compound  symmetry  system  functional  remark  result  lab value
cubic aluminum phosphide  -  point defect Ir_Al, sublattice concentration 1/27  LDA  doubtful  calculated widest gap near the Fermi level 0.414 eV  undoped AlP (F-43m): band gap = 2.45 eV (300 K, indirect)
Ga₄Al₃As₇  P1  -  HSE06  -  calculated widest gap near the Fermi level 1.964 eV; calculated gap between filled and empty levels 1.964 eV  -
CuBC₄N₄ (copper(I) tetracyanoborate)  P4̄3m  point defect Sc_Cu, sublattice concentration 1/4  HSE06  -  calculated widest gap near the Fermi level 3.192 eV; calculated gap between filled and empty levels 0.924 eV; net spin moment of the cell 2 μB; largest spin moment on one atom 0.616 μB  -
SrBi₂O₆  P3̄1m  point defect Ru_Bi, sublattice concentration 1/6  DD-r²SCANH  -  calculated widest gap near the Fermi level 3.259 eV; calculated gap between filled and empty levels 3.259 eV; net spin moment of the cell 3 μB; largest spin moment on one atom 1.889 μB  undoped SrBi2O6 (P-31m): optical gap = 2.0 eV (diffuse reflectance)